Task: estimate the DFT-LDA result for δ-Al3Ni2.
Answer: density of states within about 0.2 eV of the Fermi energy 0.252 states/eV per atom

Task: estimate the DFT (PBEsol) result for epsilon-titanium hydride in I4/mmm (at 7.5 GPa).
Answer: density of states within about 0.2 eV of the Fermi energy 0.316 states/eV per atom, average vF 2.864 10⁵ m/s, direction-averaged ωp 3.371 eV, ħω_p,ab 3.281 eV, unscreened plasma frequency along c 3.543 eV and ⟨ρλ⟩ (orientational average) 14.98 10⁻¹⁶ Ω m²

Q: What does DFT (PBEsol) give for B1 scandium monoselenide?
A: The density of states within about 0.2 eV of the Fermi energy is 0.592 states/eV per atom, the average vF is 6.675 10⁵ m/s, the modulus of rigidity (Hill average) is 43.98 GPa, the Young's modulus (Voigt–Reuss–Hill average) is 113.7 GPa, the c11 is 224.1 GPa and the c12 is 25.25 GPa.

Task: estimate the optB86b-vdW result for ordered W0.6Mo0.4 in R-3m.
Answer: density of states within about 0.2 eV of the Fermi energy 0.498 states/eV per atom